| Formula | Symmetry | Theory | Remark | Heat of formation [eV atom⁻¹] |
|---|---|---|---|---|
| ordered GeSe0.5Te0.5 | No. 166 | PET-OMAD-S (machine-learned potential) | - | -0.16 |
| ordered Cd0.5Zn0.5O | No. 160 | DFT (PBEsol) | - | -1.20 |
| AuAg2Sn3 | Cmmm | DFT-LDA | - | 0.04 |
| ZrMoSeTe3 | No. 156 | rSCAN | doubtful: it includes the strain energy of another functional's geometry | -0.71 |